Ca2TaSbO7 (Imma) / r2SCAN meta-GGA / formation energy from the elements: -2.83 eV per atom
CaBe2Al2N4(110) surface (P4/m) / r2SCAN meta-GGA / specific surface energy: 1.48 J/m2
In3BO6 (Pnma) / the study of doping limits (r²SCAN, against HSE06's band edges) / p-type doping limit relative to the valence band maximum: 1.00 eV / n-type Fermi-level limit below E_C: -0.95 eV
KNaZnB2O5 (P-1) / r2SCAN meta-GGA / net spin moment: 0.00 μB per atom